Simulation summary

Task: estimate the HSE06 on r2SCAN geometries result for an In atom (bonded to 6 O at 2.05 to 2.32 Å) in a-InGaZnO4 (cooling rate 270 K/ps) (defect-free, quenched sample 6) (remark: such values missed their lab check, which had only other elements; a learned potential made the glass).
Answer: ¹¹⁵In quadrupole coupling C_Q (eQV_zz/h) 192 MHz